DFT results

Compound & System & Functional & Remark & Result \\
\hline
clean (0001) surface of hexagonal La2O3 & C atom (bonded to O and 2 C) of intact adsorbed hexafluoroacetylacetone (enol), adsorbate coverage of 0.83 per nm² & r²SCAN ΔSCF on r²SCAN+rVV10 geometries & not checked against measurements & initial-state part of the C 1s shift (relative to C bonded to O and 2 C in gaseous Hhfac, 1.31, 1.36 and 1.52 Å from its heavy neighbours) -1.58 eV \\
clean β-Ga2O3(010) surface & C atom (bonded to O and 2 C) of intact adsorbed acetylacetone (enol), adsorbate coverage of 0.73 per nm² & r²SCAN ΔSCF on r²SCAN+rVV10 geometries & not checked against measurements; the surface is metastable, as it has a lower form; at best metastable, as a reacted form is lower; a bond of the surface opens & initial-state part of the C 1s shift (relative to C bonded to O and 2 C in gaseous Hacac, 1.25, 1.43 and 1.50 Å from its heavy neighbours) 1.67 eV \\